Simulation summary

Within PBEsol, the band of the symmetric C-H stretch of CH3 bonded to Si (the higher in wavenumber of 2 such; 2 modes per cell) at the reacting site after the step O-H* + HfCl4 → O-HfCl3* + HCl on (101)-oriented α-cristobalite SiO2 with 2.4 O–TMS and 2.4 OH surface groups per 100 Å² (simulation cell of 1.6 nm²) (remark: one of several forms of this termination; the product may have lower forms) is found to have a mean bond length ⟨r⟩ of the stretching bonds of 1.103 Å.
Within PBEsol, the band of the Si-N stretch of NH2 bonded to Si (one mode per cell) at the reacting site after the step N-H* + N-HfCl3* → (N)2HfCl2* + HCl (earlier: HfCl4 binds at N-H and loses Cl as HCl) on β-Si3N4(0001) with 6.0 NH2 and 6.0 NH per nm² (1.5 nm² cell) (remark: another conformer than in r2SCAN+rVV10; the product may have lower forms) is found to have a mean bond length ⟨r⟩ of the stretching bonds of 1.704 Å.